First-principles data

compound & theory & remark & Schottky barrier height for holes [eV] \\
\hline
crystalline AlRe electrode on amorphous HfO₂ & r²SCAN with HSE06 band edges & a learned potential made the glass; doubtful & 3.809 \\
Ni₃Ti electrode on amorphous Al₂O₃ & r²SCAN with HSE06 band edges & a learned potential made the glass; doubtful & 4.198 \\